First-principles data

[LAK on r²SCAN geometries] amorphous In-Ga-Zn oxide (In:Ga:Zn = 2:1:3), H atom (neighbours Ga at 1.61 Å (which has 3 O), In at 2.07 Å (4 O); nearest O at 2.63 and 2.65 Å) at interstitial H (charge -1; as H on metal; nearest metals Ga at 1.6 Å, In at 2.1 Å, In at 2.9 Å, Zn at 3.4 Å and Ga at 3.7 Å) (remark: such values missed their lab check, which had only other elements; a learned potential made the glass; usually not the lowest form at this charge; includes a lasting rearrangement of the glass): quadrupole coupling C_Q of ²H = 0.073 MHz, field-gradient asymmetry η = 0.23
[PBE0-D3(BJ)/SMD//B3LYP-D4] aqueous-phase reaction of HF plus H₃O⁺ with the tin silicate model cluster SnF₃–OSi(OH)₃ that breaks the Sn–O bond, 3 extra explicit H2O, [preassociated etchant] = 1 M, via initial coordination of the entering group to the metal (remark: this method missed its lab check; the change with temperature is unreliable; the metal has fewer neighbors than in many solids, so may react far more easily than its film; the metal may hold too few waters; ωB97M-V's barriers on metals are below measured ones; forms with a further bridge, which can be much lower, were left out): log10 of the Eyring rate per bond in s⁻¹ (80 °C, 1 mol/L of preassociated etchant) = 6.3
[RPBE//rev-vdW-DF2] COOH on Rh(111) with 2.5 Me-amd nm⁻² preadsorbed, 1.57 nm² cell, Me-amd: N,N'-dimethylacetamidinate (remark: the same calculation in rev-vdW-DF2 missed its lab check on clean surfaces; the clean surface's cell may differ in width): change in adsorption energy from the clean surface (positive if weaker) = 0.10 eV
[DFT-PBEsol] cubic Ir [#225], random substitution of iridium by tin, 12.0 defects per 100 lattice sites: density of states at the Fermi level = 0.89 states/(eV atom)
[LAK on r²SCAN geometries] GaAs (F-43m) with Sn on 6.25% of the As sites (1.4×10²¹ cm⁻³), periodic array of neutral dopants, at the undoped r2SCAN lattice, no spin-orbit coupling (remark: not checked against measurements; the mass is rough, as the band is strongly mixed): band velocity relative to the undoped band's (corrected for the array's band folding, at the Fermi surface) = 1.02
[PBEsol (partly with r²SCAN force constants) + T-matrix and Boltzmann transport] monoclinic Ga₂O₃, Cr substitutional on Ga (Cr_Ga), octahedral Ga site, charge state +1, 2 unpaired electrons, no free-carrier scattering, 1×10²⁰ cm⁻³, direction-averaged (remark: the same calculation in r2SCAN missed its lab check on dopants that give free carriers; the defect's scattering is probably a little low; leaves out scattering by the defect's spin or reorientation; the change in the bonds probably reaches beyond the atoms calculated; sensitive to a small gap between the defect's levels): lattice thermal conductivity at 300 K (with only the defect's force-constant change) = 15.3 W/(m K)
[DFT-r2SCAN] orthorhombic Ni₂Si [#62], Ag diffusing interstitially, short axis b, intermediate axis a, long axis c: Bader charge of Ag (at the transition state) = -0.34 e, magnetic moment of Ag (at the transition state) = 0 μB, relaxation volume (at the transition state) = 27.5 Å³, shortest Ag-Si distance (at the transition state) = 2.23 Å, shortest Ag-Ni distance (at the transition state) = 2.29 Å
[RPBE//r²SCAN+rVV10] H-covered Si(001)-2×1, strained by +3.0% in its plane, neutral S atom on Si's site, 2.51 nm² cell (remark: r2SCAN+rVV10 missed its lab check; includes a rearrangement of the surface; may include the trapping of the dopant's carrier): segregation energy from the ninth atomic layer to the second atomic layer (negative if favourable) = -0.31 eV, segregation energy from the ninth atomic layer to the third atomic layer (between the dimer rows) (negative if favourable) = 0.11 eV, segregation energy from the ninth atomic layer to the fourth atomic layer (between the dimer rows) (negative if favourable) = 0.16 eV
[ωB97M-V//ωB97X-D3(BJ)] gas-phase formation of Zr(CH₃S)Cl₃ and HCl from ZrCl₄ and CH₃SH by protonolysis (remark: this method missed its lab check on transition metals' reaction enthalpies): reaction enthalpy at 298 K = 61.5 kJ/mol, Gibbs energy of reaction at 100 °C and 1 bar = 64.0 kJ/mol, Gibbs energy of reaction at 200 °C and 1 bar = 64.9 kJ/mol, Gibbs energy of reaction at 300 °C and 1 bar = 65.7 kJ/mol, Gibbs energy of reaction at 400 °C and 1 bar = 66.4 kJ/mol
[HSE06-D3//r²SCAN+rVV10] SiH₂Cl₂ on GaN(101̄0) where each outermost Ga holds one NH₂ and each outermost N holds one H, molecularly adsorbed at 1.01 per nm² (remark: not checked against measurements): adsorption energy (negative if bound) = -1.45 eV
[DFT-r2SCAN] bixbyite In₂O₃, Al substitutional on In (Al_In), charge +1, C2 symmetry, local vibrational mode: the highest of 2, mostly of atoms other than the defect's Al, in a phonon gap (remark: may lie within the host's longitudinal optical band): share of the mode's kinetic energy (on an O 1.93 Å from the defect's Al, the higher in share of 2 such) = 0.18, share of the mode's kinetic energy (on an O 1.93 Å from the defect's Al, the lower in share of 2 such) = 0.18, share of the mode's kinetic energy (on an O 2.00 Å from the defect's Al, the higher in share of 2 such) = 0.04, share of the mode's kinetic energy (on an O 2.00 Å from the defect's Al, the lower in share of 2 such) = 0.04, share of the mode's kinetic energy (on an O 1.99 Å from the defect's Al, the higher in share of 2 such) = 0.03, share of the mode's kinetic energy (on an O 1.99 Å from the defect's Al, the lower in share of 2 such) = 0.03
[transition-state theory on PBEsol with r²SCAN+rVV10's prefactor] isolated Pd adatom at the B-type step (triangular microfacet) on Cu(111) (remark: the same calculation in r2SCAN+rVV10 missed its lab check on barriers; the prefactor is assumed, and may be tenfold off): rate per path of descending the step by exchange (25 °C) = 3.4e+10 s⁻¹, rate per path of descending the step by exchange (100 °C) = 7.5e+10 s⁻¹
[DFT-r2SCAN] amorphous Ga-Zn oxide (Ga:Zn = 2:1), O atom (bonded to 2 Ga and 2 Zn; 3.70 Å from the defect) at interstitial H (charge +1; as a hydroxyl; nearest metals Ga at 2.3 Å, Zn at 2.4 Å, Ga at 2.5 Å, Ga at 2.5 Å and Zn at 2.6 Å) (remark: such values missed their lab check; a learned potential made the glass): quadrupole coupling C_Q of ¹⁷O = 3.58 MHz, field-gradient asymmetry η = 0.15
[DFT-r2SCAN] diamond cubic Si [Fd-3m], Te on Si's site next to Te on Si's site, net spin 1 μB at charge +1 and 0 μB at charge 0 (remark: depends on the cell's size; such values missed their lab check): relaxation energy (charge +1, from the geometry of charge 0) = 0.01 eV, Huang Rhys factor (charge +1, from the geometry of charge 0) = 1.1, effective phonon energy (charge +1, along the +1/0 configuration coordinate) = 12 meV, relaxation energy (charge 0, from the geometry of charge +1) = 0.01 eV, Huang Rhys factor (charge 0, from the geometry of charge +1) = 1.0, effective phonon energy (charge 0, along the +1/0 configuration coordinate) = 11 meV
[optB88-vdW//rev-vdW-DF2] reaction SiH3CH3* → CH3* + SiH3* on Ru/Si-terminated CsCl-type RuSi(110) precovered with 3.1 PF3 per nm², lateral cell area: 0.97 nm² (remark: not checked against measurements; it may split as it lands): reaction energy (each species adsorbed separately) = 0.53 eV
[r²SCAN+rVV10//rev-vdW-DF2] the reaction Ru(dmbd)(CO)3(g) + AlH(CH3)2(g) → RuAl(s) + 25/14 CHCCCH(g) + 3 CO(g) + 5 H2(g) + 6/7 CH4(g), dmbd: 2,3-dimethylbutadiene (remark: this method missed its lab check, putting depositions too far uphill): electronic reaction energy = 10.59 eV, reaction free energy with each gas at 1 bar (200 °C) = 3.96 eV, reaction free energy with each gas at 1 bar (300 °C) = 2.82 eV, reaction free energy with each gas at 1 bar (400 °C) = 1.68 eV
[DD-PBE0 on HSE06 geometries] zircon-type HfSiO₄, Ti–F defect pair (Ti_Hf–F_O), charge 0, spin 1/2, about Cs symmetry, nucleus: Hf with 8 O at 2.11 to 2.27 Å, 3.57 Å from the atom with the most spin: net spin on the atom (in its Voronoi cell) = 0.003 electrons
[ωB97M(2) with measured sublimation enthalpies and rev-vdW-DF2's formation energy of the solid] reaction CoH(PF3)4(g) + 2 SiH2Cl2(g) → CoSi2(s) + 4 PF3(g) + 1/2 H2(g) + 4 HCl(g) (remark: the same calculation in ωB97M-V missed its lab check): reaction enthalpy at 298 K = 5.42 eV
[r²SCAN on HSE06 geometries] α-Al2O3 [R-3c], Ag on Al's site, charge -1, spin 1/2, about C1 symmetry, nucleus: O with 3 Al at 1.80 to 1.92 Å and 1 Ag at 2.27 Å, 2.27 Å from the atom with the most spin: quadrupole coupling eQVzz/h of ¹⁷O = 2.12 MHz, net spin on the atom (in its Voronoi cell) = 0.053 electrons
[ωB97M-V/SMD//B3LYP-D4] cleavage of the Si–N bond of the silicon nitride cluster model SiF₃-N(SiH₃)₂ by HF in aqueous solution, 1 M etchant, 4 more waters treated explicitly, associative channel (remark: this method missed its lab check; rough, as its top isn't a saddle; ωB97M-V's Si-N barriers are far below those from measured etch rates): gas-phase electronic part of the Gibbs energy barrier at 25 °C = -26.3 kJ/mol, continuum solvation part of the Gibbs energy barrier at 25 °C = 0.9 kJ/mol, zero-point part of the Gibbs energy barrier at 25 °C = 6.4 kJ/mol, thermal enthalpy part of the Gibbs energy barrier at 25 °C = 3.0 kJ/mol, entropic (-TΔS) part of the Gibbs energy barrier at 25 °C = 49.9 kJ/mol
[DFT-PBEsol] (101)-oriented alpha-cristobalite SiO₂ with 4.9 Q3 Si-OH surface sites per nm², band of the Hf-O stretch of OH bonded to Hf (one mode per cell) at the reacting site before the step Hf-O-H* + Zr(NMe2)4 → Hf-O-Zr(NMe2)3* + HNMe2 (earlier: HfCl4 binds at O-H and loses Cl as HCl, then H2O replaces the grafted group's Cl with OH, releasing HCl (three times)), A_cell = 1.6 nm²: mean length of the stretching bonds = 1.915 Å
[RPBE on r²SCAN geometries] Ti2AlC [P63/mmc], Sn migration by the vacancy mechanism, on Al's site, paired with a vacancy of Al (remark: the same calculation in r2SCAN missed its lab check; diffusion in real samples may be far faster): activation energy of diffusion with equilibrium vacancies (against bulk Al) = 3.44 eV
[LAK on r²SCAN geometries] P-doped ZnSe (F-43m, 6.25% of Se sites substituted, 1.4×10²¹ cm⁻³), periodic charge-neutral doping, pristine r2SCAN lattice constants, SOC not included (remark: not checked against measurements): number of free holes per dopant = 1
[DFT-r2SCAN] near-interface Ge vacancy in SiO₂/Si₀.₅Ge₀.₅(001) (Si₀.₅Ge₀.₅ pseudomorphic to Si), in the Si₀.₅Ge₀.₅, 4.9 Å away from interface 2, site bonded to 2 germanium and 2 silicon atoms (remark: one site in one model; shallow levels aren't counted; a nearby site is lower; a lower state of another sort isn't counted; the defect moves or rebonds away from this site): stable charge with the Fermi level at the VBM of Si0.5Ge0.5 = -1 e, stable charge with the Fermi level at the CBM of Si0.5Ge0.5 = -2 e